| crystal | space group | case | functional | result |
|---|---|---|---|---|
| MoSTe | - | 2D sheet, biaxial strain ε∥ = +3% | HSE06@PBE | theoretical electronic band gap 1.2 eV |
| Nb3WO8 | No. 12 | uniaxial strain ∥ [010]: +0.75% | DFT (PBEsol) | largest O–ligand distance in the first coordination shell 2.077 Å; ⟨ε⊥⟩ -0.216 % |